a-InGaZnO<sub>4</sub> (cooling rate 270 K/ps), O atom (bonded to 2 In and 1 Ga; 3.93 Å from the defect) at an O vacancy holding one H (charge +1; as H on metal; the missing O was bonded to 1 In and 3 Zn; nearest metals Zn at 1.9 Å, Zn at 1.9 Å, Zn at 2.3 Å, In at 2.4 Å and Ga at 3.6 Å); DFT (r2SCAN) (remark: such values missed their lab check; a learned potential made the glass); quadrupole coupling C_Q of ¹⁷O: 5.00 MHz; field-gradient asymmetry η: 0.43